Simulation summary

TPSS gives AgIn2AsSe2 (space group I-4m2) a volume per atom of 29.0 A^3/atom.